Computed values

Task: estimate the TM result for AgZnZr2 in Pmm2 (remark: doubtful: it includes the strain energy of another functional's geometry).
Answer: formation energy per atom -0.11 eV/atom